DFT results

When Ge₂BiSb₃Te₈ (space group #8) (-1.5% [010] uniaxial strain) is calculated with DFT (PBEsol), the unit-cell parameter a is 26.43 Å, the b is 4.186 Å, the unit-cell edge length c is 7.436 Å, the ρ_calc is 7.064 g/cm³, the average nearest-neighbour interatomic distance is 2.960 Å and the shortest Sb nearest-neighbour distance is 2.977 Å.
When Al3P2As (space group P3m1) is calculated with PBE+D3, the electron band mass is 0.33 m0.